Calculated properties

Q: What does PBEsol on HSE06 geometries give for Pt<sub>i</sub> in α-Al<sub>2</sub>O<sub>3</sub> (q = +1, S = 1/2, approximately C1 symmetry)?
A: The total spin population on the Al atoms is 0.00 electrons, the total spin population on the O atoms is 0.40 electrons and the total spin population on the Pt atoms is 0.60 electrons.

Task: estimate the PBEsol on HSE06 geometries result for the Ge<sub>Al</sub>–Li<sub>Al</sub> complex in w-AlN (q = 0, S = 1/2, approximate Cs symmetry).
Answer: total spin population on the Al atoms 0.02 electrons, total spin population on the Ge atoms 0.00 electrons, total spin population on the Li atoms 0.02 electrons and total spin population on the N atoms 0.96 electrons